| compound | case | method | remark | formation energy at the VBM for charge state +4 [eV] | formation energy at the VBM for charge state +3 [eV] | formation energy at the VBM for charge state +1 [eV] | formation energy at the VBM for charge state 0 [eV] | formation energy (EF = Eg/2) [eV] |
|---|---|---|---|---|---|---|---|---|
| LiNbO3-type LiTaO3 | titanium at an interstitial site (Ti_i), dopant-favourable growth limit, μ_Ti − μ_Ti(elemental) = -1.33 eV | r2SCAN with HSE06 band edges | a lower state may be missing; the guest may have taken a host atom's site; not checked against measurements | -15.25 | -11.35 | -2.07 | 2.92 | -4.37 |